Simulation summary

PET-OMAD-S (machine-learned potential) gives ordered Ba0.5Sr0.5HfO3 (Fm-3m) (-3% (001) biaxial strain) an energy relative to the unstrained cell of 33.42 meV/atom and a mean in-plane stress, positive in tension of -13.62 GPa.
DFT-PBE predicts that ordered LiIn0.75Ga0.25Se2 (R3m) (under biaxial strain of +1% in the (0001) plane, other dimensions fixed) has an energy relative to the unstrained cell of 1.156 meV/atom and a mean in-plane stress, positive in tension of 0.818 GPa.
PBE+D3(BJ) predicts that TaWMo2Se8 (Pmm2) (+1.2% (010) biaxial strain) has an energy relative to the unstrained cell of 3.748 meV/atom and a mean in-plane stress, positive in tension of 2.516 GPa.
PET-OMat-S (machine-learned potential) predicts that ordered InP0.5As0.5 (P-4m2) (-2% (100) biaxial strain) has an energy relative to the unstrained cell of 7.504 meV/atom and a mean in-plane stress, positive in tension of -2.179 GPa.
MACE-MPA-0+D3(BJ) (machine-learned potential) predicts that double perovskite La2CrFeO6 (R-3) (+3% uniaxial deformation along [1-100]) has an energy relative to the unstrained cell of 6.304 meV/atom and a uniaxial stress, positive in tension of 6.005 GPa.
GFN1-xTB (tight binding) gives Sn3Ge7 (R3m) (+0.75% biaxial strain in the (0001) plane) an energy relative to the unstrained cell of 0.953 meV/atom and a mean in-plane stress, positive in tension of 0.718 GPa.
PET-MAD-S 1.6 (machine-learned potential) gives ordered Mg0.5Zn0.5O (R3m) (-0.8% (0001) biaxial strain) an energy relative to the unstrained cell of 1.147 meV/atom and a mean in-plane stress, positive in tension of -2.054 GPa.
DFT-r2SCAN gives Cd5HgS3Te3 (P3m1) (+2% biaxial strain in the (11-20) plane, other dimensions held) an energy relative to the unstrained cell of 6.789 meV/atom and a mean in-plane stress, positive in tension of 1.941 GPa.
MACE-MPA-0 (machine-learned potential) predicts that CoMnP (P-62m) (+0.75% uniaxial deformation along [1-100]) has an energy relative to the unstrained cell of 0.450 meV/atom and a uniaxial stress, positive in tension of 1.703 GPa.
DFT-PBE predicts that Ti2MoIrSi4 (Pm) (-3% (001) biaxial strain) has an energy relative to the unstrained cell of 18.38 meV/atom and a mean in-plane stress, positive in tension of -6.868 GPa.
MACE-MPA-0+D3(BJ) (machine-learned potential) predicts that In2GaAlO6 (R3) (+2% uniaxial strain along [0001]) has an energy relative to the unstrained cell of 2.821 meV/atom and a uniaxial stress, positive in tension of 4.168 GPa.
DFT-PBE predicts that hexagonal-diamond Ge (P6_3/mmc) (under biaxial strain of +1.5% in the (0001) plane, other dimensions fixed) has an energy relative to the unstrained cell of 4.628 meV/atom and a mean in-plane stress, positive in tension of 2.090 GPa.
GFN1-xTB (tight binding) predicts that CoNi3Si4 (Pm) (under biaxial strain of +3% in the (010) plane, other dimensions fixed) (remark: doubtful: it relaxed to a cell whose proportions differ from the given one's by over 8%) has an energy relative to the unstrained cell of 18.31 meV/atom and a mean in-plane stress, positive in tension of 6.737 GPa.
PET-OMat-S+D3(BJ) (machine-learned potential) gives Na4Ag4SeSTe2 (I4mm) (+2.4% biaxial strain in the (001) plane) an energy relative to the unstrained cell of 4.575 meV/atom and a mean in-plane stress, positive in tension of 1.306 GPa.
PET-MAD-S 1.6 (machine-learned potential) predicts that Hf2ZrAl (Pmm2) (+1.6% biaxial strain in the (010) plane) has an energy relative to the unstrained cell of 6.220 meV/atom and a mean in-plane stress, positive in tension of 2.821 GPa.
DFT-r2SCAN predicts that vacancy-ordered double perovskite Rb2SnCl6 (Fm-3m) (+1.5% uniaxial deformation along [110]) has an energy relative to the unstrained cell of 0.391 meV/atom and a uniaxial stress, positive in tension of 0.275 GPa.
PET-OMat-S (machine-learned potential) gives Pb3Sn3S5Se (Cm) (-1.5% (001) biaxial strain) an energy relative to the unstrained cell of 2.689 meV/atom and a mean in-plane stress, positive in tension of -1.143 GPa.
MACE-MPA-0 (machine-learned potential) predicts that ordered W0.5Mo0.5N (Imm2) (under uniaxial strain of +2.4% in the [010] direction, other dimensions fixed) has an energy relative to the unstrained cell of 16.04 meV/atom and a uniaxial stress, positive in tension of 21.16 GPa.
PET-OMat-S+D3(BJ) (machine-learned potential) gives ordered Ge1.5Si1.5N4 (P-6) (+0.75% (0001) biaxial strain) an energy relative to the unstrained cell of 1.815 meV/atom and a mean in-plane stress, positive in tension of 3.373 GPa.
SevenNet-l3i5+D3(BJ) (machine-learned potential) gives ordered GaSe0.5S0.5 (P3m1) (+1% uniaxial deformation along [1-100]) an energy relative to the unstrained cell of 0.520 meV/atom and a uniaxial stress, positive in tension of 0.731 GPa.
DFT-PBEsol predicts that Si3GeN4SeO (P1) (under biaxial strain of +1.5% in the (100) plane, other dimensions fixed) has an energy relative to the unstrained cell of 6.053 meV/atom and a mean in-plane stress, positive in tension of 4.805 GPa.
DFT-PBEsol predicts that ordered GaAs0.4Sb0.6 (R3m) (under biaxial strain of +2% in the (0001) plane, other dimensions fixed) has an energy relative to the unstrained cell of 8.280 meV/atom and a mean in-plane stress, positive in tension of 2.550 GPa.
MACE-MPA-0 (machine-learned potential) gives ullmannite NiSbS (+2.4% (001) biaxial strain) an energy relative to the unstrained cell of 12.64 meV/atom and a mean in-plane stress, positive in tension of 4.468 GPa.
DFT-PBEsol predicts that NiWO4 (P2/c) (-3% biaxial strain in the (100) plane, other dimensions held) (remark: doubtful) has an energy relative to the unstrained cell of 28.51 meV/atom.
MACE-MPA-0 (machine-learned potential) gives Fe3Ni3Se8 (C2/m) (under biaxial strain of -4.5% in the (001) plane, other dimensions fixed) an energy relative to the unstrained cell of 36.86 meV/atom and a mean in-plane stress, positive in tension of -9.036 GPa.
PET-OMAD-S (machine-learned potential) predicts that a 2D form of P2Se3 (+2% in-plane uniaxial strain perpendicular to the shortest lattice vector) has an energy relative to the unstrained cell of 1.960 meV/atom and a uniaxial stress, positive in tension of 0.676 N/m.
DFT-PBE predicts that AgAlB4C4 (P2/m) (+1% uniaxial strain along [001]) has an energy relative to the unstrained cell of 0.137 meV/atom and a uniaxial stress, positive in tension of 0.937 GPa.
MEAM (force field) predicts that FeCo2 (C2/m) (-1.5% (001) biaxial strain) has an energy relative to the unstrained cell of 4.602 meV/atom and a mean in-plane stress, positive in tension of -3.807 GPa.
DFT (LDA) gives ordered Hg0.25Zn0.75S0.75Te0.25 (Cm) (under uniaxial strain of +1.5% in the [001] direction, other dimensions fixed) (remark: doubtful: it includes the strain energy of another functional's geometry) an energy relative to the unstrained cell of 4.609 meV/atom.
GFN1-xTB (tight binding) predicts that w-BN (P63mc) (+3% biaxial strain in the (0001) plane) has an energy relative to the unstrained cell of 32.71 meV/atom and a mean in-plane stress, positive in tension of 27.74 GPa.
DFT-r2SCAN gives ordered LaTa0.5Nb0.5O4 (C2) (-1.5% (100) biaxial strain) an energy relative to the unstrained cell of 4.092 meV/atom and a mean in-plane stress, positive in tension of -3.051 GPa.
rigid-ion Morse (force field) gives Fe2O3 (R-3c) (+1.5% (10-10) biaxial strain) an energy relative to the unstrained cell of 5.139 meV/atom and a mean in-plane stress, positive in tension of 5.705 GPa.